Simulation summary

Formula & Space group & Case & Functional & Remark & Result \\
\hline
AuAg$_{4}$Al & #65 & (010) surface plane, 18.8 Å film & r2SCAN & - & density of states within about 0.2 eV of the Fermi level 0.305 states/eV per atom \\
CaNi4O8 & R-3m & Sn substituting for Ni (site 1 of 2), 1 in 8 & PBEsol+DMFT & - & largest lasting moment of a d shell in the paramagnet 1.746 μB; largest instantaneous moment of a d shell 1.823 μB \\
In$_{5}$As$_{2}$Sb$_{3}$ & #12 & neutral Sb-on-In antisite (site 3 of 3), 30-atom cell, from the pure elements & r2SCAN & - & defect formation energy 0.37 eV \\
W$_{3}$PN$_{2}$ & #155 & - & PBEsol & - & transverse speed of sound in a polycrystal 1.916 km/s; elastic Debye temperature 284.4 K \\
Ca$_{2}$MgPt$_{2}$ & - & slab model of the (100) surface, about 9 Å thick, with Ba for the outermost Ca & r2SCAN & doubtful & density of states within about 0.2 eV of the Fermi level 0.432 states/eV per atom \\
NiWO$_{4}$ & #14 & (001) surface plane, 10.0 Å film & r2SCAN & - & ionization energy 6.94 eV \\
Cs$_{2}$TlMnCl$_{6}$ & #225 & - & PET-OMat-S (machine-learned potential) & - & lowest optical phonon at the zone centre (negative if imaginary) 18.21 cm⁻¹ \\
SrSbVO5 & P-1 & - & r2SCAN & - & hole mass (harmonic mean over directions) 1.475 m_e \\
TiNiAl$_{2}$ & #63 & - & MACE-MPA-0 (machine-learned potential) & - & shear modulus (Hill average) 51.04 GPa; Young's modulus (Hill average) 132.9 GPa; Poisson's ratio (Hill average) 0.302; longitudinal speed of sound in a polycrystal 6.243 km/s; transverse speed of sound in a polycrystal 3.327 km/s; elastic Debye temperature 454.3 K \\
GdIrIn & #157 & Pd-on-Ir substitution (next to 6 Gd and 3 In), 1 in 9 & r2SCAN & - & density of states within about 0.4 eV of the Fermi level 0.626 states/eV per atom; spin polarisation near the Fermi level 8.67 %; net spin moment of the cell 65.12 μB; largest spin moment on one atom 7.135 μB \\
TiNi3Al4 & I4/mmm & (100) surface, 5.8 Å film & HSE06 & - & theoretical band gap 0.00 eV \\
W$_{2}$SeTe$_{3}$ & #6 & atomically thin sheet, 2 layers & rVV10 & - & density of states within about 0.2 eV of the Fermi level 0.213 states/eV per atom \\